* GdNi (space group Cmcm): PBE maximum first-shell Gd–neighbour separation r_max 3.003 Å